compound & system & functional & remark & result \\
\hline
a-SiO$_2$ (4.1 OH/nm²) & reaction O-[C4H12NSi]* + AlMe3 → O-AlMe2* + [C4H12NSi]Me (AlMe3 = trimethylaluminium) at a full inhibitor layer of bis(dimethylamino)dimethylsilane (bound by SiMe2(NMe2)2 + H* → SiC4H12N* + C2H7N; 2.1 per nm²), less one molecule per cell,, lateral cell area: 1.45 nm² & r2SCAN+rVV10 & one patch of a glass that a learned potential made; the reference layer relaxed to a lower form; the slab has a lower form & Bader charge of the reacting O atom at the transition state -1.71 e; Bader charge of the reacting Si atom at the transition state 2.98 e; Bader charge of the reacting Al atom at the transition state 2.43 e; Bader charge of the reacting C atom at the transition state -0.79 e \\
a-TiO$_2$ (4.1 OH/nm²) & reaction [C2H5O]* + Ru(tmm)(CO)3 → [C2H5O]Ru(tmm)(CO)2* + CO (Ru(tmm)(CO)3 = tricarbonyl(trimethylenemethane)ruthenium) at a full inhibitor layer of ethanol (bound by EtOH + OH* → C2H5O* + H2O; 4.1 per nm²), lateral cell area: 1.46 nm² & r2SCAN+rVV10 & an unconfirmed saddle; one patch of a glass that a learned potential made & Bader charge of the reacting O atom at the transition state -1.14 e; Bader charge of the reacting Ru atom at the transition state 0.90 e; Bader charge of the reacting C atom at the transition state 1.15 e \\
hydroxylated monoclinic ZrO2(-111), with 4.5 bridging OH per nm² & reaction O-H* + HfCpCl3 → O-Hf(C5H5)Cl2* + HCl (HfCpCl3 = trichloro(cyclopentadienyl)hafnium), 1.33 nm² cell & r2SCAN+rVV10 & an unconfirmed saddle & Bader charge of the reacting O atom at the transition state -1.31 e; Bader charge of the reacting H atom at the transition state 0.62 e; Bader charge of the reacting Hf atom at the transition state 2.42 e; Bader charge of the reacting Cl atom at the transition state -0.76 e \\
hydroxylated α-Al$_2$O$_3$(0001) with 15.3 bridging OH/nm² & reaction O-H* + O-Co(C5H5)* → (O)2Co* + CpH (later ligand exchange; following O-H* + CoCp2 → O-Co(C5H5)* + CpH; the grafted Co is bonded to one O and two OH of the surface), 1.37 nm² slab cell & r2SCAN+rVV10 & the reference surface isn't in its lowest form; the surface rearranged as it relaxed & Bader charge of the reacting O atom at the transition state -1.45 e; Bader charge of the reacting H atom at the transition state 0.38 e; Bader charge of the reacting Co atom at the transition state 1.24 e \\
a-HfO$_2$ (6.7 OH/nm²) & reaction HfCl4 → HfCl3* + Cl* at a full inhibitor layer of hexanethiol (bound by HexSH + OH* → C6H13S* + H2O; 4.2 per nm²), less one molecule per cell,, lateral cell area: 1.19 nm² & r2SCAN+rVV10 & an unconfirmed saddle; one patch of a glass that a learned potential made & Bader charge of the reacting O atom at the transition state -1.40 e; Bader charge of the reacting Cl atom at the transition state -0.73 e \\
TiN(111) with a full monolayer of O at the next-layer N lattice sites and 1/3 ML H bonded to O & reaction [C5H13O2Si]* + Ru(tmm)(CO)3 → [C5H13O2Si]Ru(tmm)(CO)2* + CO (Ru(tmm)(CO)3 = tricarbonyl(trimethylenemethane)ruthenium) at a full inhibitor layer of trimethoxy(propyl)silane (bound by Si(nPr)(OMe)3 + H* → SiC5H13O2* + CH4O; 1.8 per nm²), less one molecule per cell,, lateral cell area: 1.62 nm² & r2SCAN+rVV10 & - & Bader charge of the reacting O atom at the transition state -1.39 e; Bader charge of the reacting Ru atom at the transition state 0.86 e; Bader charge of the reacting C atom at the transition state 1.15 e \\
Cu2O(100) with 5.6 bridging OH per nm² (a model of copper's native oxide) & reaction O-H* + Ru(EtCp)(NC4H4) → O-Ru(EtCp)* + pyrrole (Ru(EtCp)(NC4H4) = (ethylcyclopentadienyl)(pyrrolyl)ruthenium), 1.43 nm² cell & r2SCAN+rVV10 & - & Bader charge of the reacting O atom at the transition state -1.14 e; Bader charge of the reacting H atom at the transition state 0.52 e; Bader charge of the reacting Ru atom at the transition state 0.78 e; Bader charge of the reacting N atom at the transition state -1.19 e \\
bare Cu(111) surface & reaction [C5H9O2]* + Ru(tmm)(CO)3 → [C5H9O2]Ru(tmm)(CO)2* + CO (Ru(tmm)(CO)3 = tricarbonyl(trimethylenemethane)ruthenium) at a full inhibitor layer of pivalic acid (bound by tBuCOOH → C5H9O2* + ½ H2; 3.4 per nm²), lateral cell area: 1.48 nm² & r2SCAN+rVV10 & an unconfirmed saddle & Bader charge of the reacting O atom at the transition state -1.23 e; Bader charge of the reacting Ru atom at the transition state 0.89 e; Bader charge of the reacting C atom at the transition state 1.19 e \\
a-Ta$_2$O$_5$ (4.7 OH/nm²) & reaction C3H9Si* + H2 → C3H10Si + H* at a full inhibitor layer of (dimethylamino)trimethylsilane (bound by SiMe3(NMe2) + H* → SiC3H9* + C2H7N; 3.9 per nm²), lateral cell area: 1.27 nm² & r2SCAN+rVV10 & one patch of a glass that a learned potential made; the slab has a lower form & Bader charge of the reacting O atom at the transition state -1.39 e; Bader charge of the reacting Si atom at the transition state 2.97 e \\
a-Si$_3$N$_4$ with an areal density of 4.3 per nm² for NH$_2$ and 4.3 per nm² for NH & reaction [C2H3O2]* + Mo(cht)(CO)3 → [C2H3O2]Mo(cht)(CO)2* + CO (Mo(cht)(CO)3 = tricarbonyl(cycloheptatriene)molybdenum) at a full inhibitor layer of acetic acid (bound by AcOH + NH2* → C2H3O2* + NH3; 4.3 per nm²), lateral cell area: 1.16 nm² & r2SCAN+rVV10 & an unconfirmed saddle; one patch of a glass that a learned potential made; the slab has a lower form & Bader charge of the reacting O atom at the transition state -1.24 e; Bader charge of the reacting Mo atom at the transition state 1.42 e; Bader charge of the reacting C atom at the transition state 1.09 e \\